DFT results

We ran optB88-vdW on RbKAu2C4 (P-4m2) and found that its formation energy referenced to the P42/mmc phases of KAuC2 and RbAuC2 is -1.325 meV/atom.